GeSiC (space group P3m1) (6 GPa) was studied in DFT-r2SCAN, where its dilatation ΔV/V equals -4.091 %.
AgAl₂Te₃I (space group Cm) was studied in DFT-r2SCAN, where its V/N equals 34 A^3/atom.
Within DFT-r2SCAN, Co2B (space group I4/mcm) (+1.6% biaxial strain in the (001) plane, other dimensions held) is found to have an average nearest-neighbor distance ⟨dNN⟩ of 2.138 angstrom, a shortest Co–neighbor distance in the first coordination shell of 2.142 angstrom and a longest center-to-vertex distance in the Co coordination polyhedron of 2.716 angstrom.
MgPt₄ZnSb (space group P4/mmm) was studied in DFT-PBEsol, where its second-order elastic constant C33 equals 217.3 GPa, its second-order elastic constant C44 equals 60.70 GPa, its νH equals 0.339, its polycrystalline longitudinal sound velocity equals 4.183 km/s, its polycrystalline shear wave velocity equals 2.067 km/s and its Debye temperature from elastic constants equals 271.0 K.
Mg₄IrPdGe₂ (space group P6̄m2) was studied in DFT-r2SCAN, where its phonon-limited basal-plane resistivity at 300 K equals 6.664 μΩ cm, its λe-ph equals 0.190 and its electronic mean free path at T = 300 K equals 21.80 nm.
Within TPSSh, Bi₂O₂Se (space group Immm) is found to have a calculated energy band gap of 1.3 eV.
Within PET-OMAD-S (machine-learned potential), Y3MgPt4Sb4 (space group P-43m) is found to have an E_f of -1.1 eV/atom.
Zn₇S₃Te₄ (space group Imm2) was studied in Stillinger-Weber (force field), where its min. optical phonon freq. at Γ (imag. as negative) equals 44.37 cm^-1.
Cs2K2Cd4As3P (space group Cm) was studied in DFT-PBEsol, where its Voigt–Reuss–Hill shear modulus equals 18.15 GPa, its Hill-averaged Young's modulus equals 45.01 GPa, its highest Γ-point phonon frequency of the simulation cell equals 274.0 cm^-1, its mixing enthalpy with respect to P3̄m1 CsKCd₂P₂ and P3̄m1 CsKCd₂As₂ equals 2.291 meV/atom, its νH equals 0.240 and its polycrystalline longitudinal sound velocity equals 3.365 km/s.
Mn₃Fe₂RuNi₃Ga₃ (space group Imm2) was studied in DFT-r2SCAN, where its magnetization M equals 1.0 μ_B/atom.
YSc₆AlN₈ (space group Cmmm) was studied in PET-MAD-S 1.6 (machine-learned potential), where its E_f equals -2.0 eV/atom.
SrRhO₆I (space group P312) was studied in SevenNet-l3i5 (machine-learned potential), where its second-order elastic constant C44 equals 35.55 GPa, its νH equals 0.314, its polycrystalline longitudinal sound velocity equals 5.187 km/s, its polycrystalline shear wave velocity equals 2.700 km/s and its Debye temperature from elastic constants equals 367.9 K.